Crystal & Space group & Theory & Result \\
\hline
Ag4 Ba5 Mg1 & P4/mmm & r2SCAN & field gradient Vzz (Mg) -0.12 ×10²¹ V/m²; field gradient's asymmetry (Mg) 0.00; quadrupole coupling size (Mg) 0.580 MHz; highest NQR line (Mg) 0.174 MHz \\
Ga2 La1 Ni4 Zn1 & R$\bar{3}$m & r2SCAN & resistivity times mean free path along worst axis 15.9 ×10⁻¹⁶ Ω m² \\
P1 Sb3 Zr5 & P6$_3$/mcm & r2SCAN & reflectance (450 nm) 48 %; reflectance (550 nm) 51 %; reflectance (633 nm) 57 %; reflectance (650 nm) 57 % \\
B1 Sn3 Ti5 & P6$_3$/mcm & r2SCAN & volume 17.1 Å³/atom \\
Ba3 Nb2 O9 Sc1 & P$\bar{3}$m1 & r2SCAN & absorption of a small sphere in water (400 to 700 nm) 1.1 μm²/μm³; absorption of a small sphere in water (700 to 1350 nm) 17 μm²/μm³ \\
P1 Rh6 Zn5 & Immm & r2SCAN & mean Bader basin volume (Rh) 15.5 Å³; mean Bader basin volume (Zn) 10.5 Å³; mean Bader basin volume (P) 11.9 Å³ \\
Mg3 Sc1 Y4 & P4/mmm & r2SCAN & states at the Fermi level 1.10 per eV per atom \\
Au1 Sb1 Se1 & Cm & r2SCAN+rVV10 & nearest neighbours (Au–Se) 2.62 Å; nearest neighbours (Sb–Se) 2.65 Å \\